Task: estimate the DFT-PBEsol result for Pd_6/TiN(111)-Ti (clean surface, Ti-terminated) (lowest-energy structure found, unreacted with the surface) (remark: the same calculation in r2SCAN+rVV10 missed its lab check; a larger cell may hold a lower, longer shape; the slab's magnetism may be an artefact).
Answer: formation energy per atom with respect to bulk metal -0.85 eV, average energy per atom needed to remove all atoms of the cluster from the surface to vacuum as free atoms 5.30 eV, energy to split into supported clusters of 4 and 2 atoms 0.70 eV and energy to split into supported clusters of 3 and 3 atoms 0.70 eV

Task: estimate the DFT-PBEsol result for 5-atom Rh cluster on α-SiO₂(101) (cristobalite) with a surface F density of 4.9 nm⁻² (lowest-energy structure found, unreacted with the surface) (remark: the same calculation in r2SCAN+rVV10 missed its lab check; rests on an intact structure that is metastable against reacting with the surface).
Answer: formation energy per atom with respect to bulk metal 3.00 eV, average energy per atom needed to remove all atoms of the cluster from the surface to vacuum as free atoms 3.67 eV and energy to split into supported clusters of 3 and 2 atoms 5.62 eV

Q: What does rev-vdW-DF2 give for Ta5 on S-deficient monolayer MoS₂ (freestanding, one S vacancy per 16 top S sites) (lowest-energy structure found, unreacted with the surface) (remark: the same calculation in r2SCAN+rVV10 missed its lab check; rests on an intact structure that is metastable against reacting with the surface)?
A: The formation energy per atom with respect to bulk metal is 2.20 eV and the average energy per atom needed to remove all atoms of the cluster from the surface to vacuum as free atoms is 6.06 eV.

Q: What does rev-vdW-DF2 give for a 6-atom Cu cluster on Si(100)-(2×1), with one H on each dimer atom (lowest form found, unreacted with the surface) (remark: the same calculation in r2SCAN+rVV10 missed its lab check; rests on an intact structure that is metastable against reacting with the surface)?
A: The formation energy per atom with respect to bulk metal is 1.11 eV, the average energy per atom needed to remove all atoms of the cluster from the surface to vacuum as free atoms is 2.49 eV, the energy to split into supported clusters of 4 and 2 atoms is 1.02 eV and the energy to split into supported clusters of 3 and 3 atoms is 1.55 eV.

Task: estimate the DFT-PBEsol result for the m-HfO₂(-111)-supported Rh_4 cluster (bare support) (lowest-energy structure found, unreacted with the surface) (remark: the same calculation in r2SCAN+rVV10 missed its lab check).
Answer: formation energy per atom with respect to bulk metal 2.19 eV, average energy per atom needed to remove all atoms of the cluster from the surface to vacuum as free atoms 4.48 eV and energy to split into supported clusters of 2 and 2 atoms 1.64 eV

Q: What does DFT-PBEsol give for the Cu_3 cluster on H-terminated Si₀.₅Ge₀.₅(100)-(2×1) (one H per dimer atom) (lowest-energy structure found, unreacted with the surface) (remark: the same calculation in r2SCAN+rVV10 missed its lab check; rests on an intact structure that is metastable against reacting with the surface; the flat form isn't level)?
A: The formation energy per atom with respect to bulk metal is 1.27 eV and the average energy per atom needed to remove all atoms of the cluster from the surface to vacuum as free atoms is 2.81 eV.